First-principles data

Formula, Symmetry, System, Functional, Remark, (S²σ/τ)_max at room temperature [×10¹⁰ W/(m K² s)], (S²σ/τ)_max at T = 600 K [×10¹⁰ W/(m K² s)], (S²σ/τ)_max at T = 900 K [×10¹⁰ W/(m K² s)]
Bi2Pd4Zr3Sb2, "I-42m, No. 121", hole-type charge carriers, r²SCAN + spin-orbit coupling, "The undoped crystal's own electrons and holes change the coefficient by 10 μV/K or more up to 10¹⁸ per cm³ at 600 K and up to 10¹⁹ at 900 K, and the second set's often at heavier doping and lower temperature too. Those values, of which some even have their sign reversed, hang on the gap, and on giving electrons and holes the same relaxation time. HSE06 gives these bands a gap of 0.58 eV", 8.8, 21, 32
galena (lead sulfide), "Fm-3m, No. 225", hole-type charge carriers, HSE06 + spin-orbit coupling, -, 7.5, 38, 86
Ga2SeS2, Imm2, electrons, HSE06 + spin-orbit coupling, -, 6.1, 20, 37
dibarium trisilicate, "P21/c, No. 14", hole-type charge carriers, r²SCAN + spin-orbit coupling, "The holes are so heavy that they may hop rather than move in bands, which the calculation assumes", 0.90, 1.2, 1.4